Calculated properties

Q: What does SCAN give for cubic BAs (under uniaxial strain of +1.5% in the [111] direction)?
A: The hole mass (harmonic mean over directions) is 0.230 m_e, the energy relative to the unstrained cell is 3.192 meV/atom and the uniaxial stress, positive in tension is 5.047 GPa.